- B5N3As2 [Cm, #8], -2% biaxial strain in the (001) plane: PBEsol DOS within ~0.2 eV of EF 0.083 states/eV per atom, E_strain 9.181 meV/atom, avg. in-plane stress (+ = tension) -8.197 GPa
- Ta9Ir [C2/m, #12]: LDA DOS within ~0.2 eV of EF 0.932 states/eV per atom
- Ti6GaSn [Pmm2]: vdW-DF-C09 DOS within ~0.2 eV of EF 0.944 states/eV per atom
- Fe2C [I4/mcm]: PBEsol+SOC DOS within ~0.2 eV of EF 0.917 states/eV per atom, highest spin magnetic moment among all atomic sites 1.635 Bohr magnetons, largest magnitude of the atomic orbital moment μL 0.026 Bohr magnetons